Simulation summary

| formula | space group | system | theory | result |
|---|---|---|---|---|
| trigonal ordered Mg₀.₅Zn₀.₅Te(11-20) surface | P3m1 | 13.4 Å thick film | DFT-PBE | γ_surf 0.22 J/m2 |
| rhombohedral InAg₃O₂ | R-3m | - | DFT-PBE | single-crystal elastic constant C33 70.18 GPa; single-crystal elastic constant C44 4.25 GPa |